With RPA@r²SCAN, we obtain for As5P3 (#1) (P1 order with 58% unlike pairs) a total energy with respect to the P1 configuration with 75% unlike-atom pairs of -7.233 meV atom⁻¹.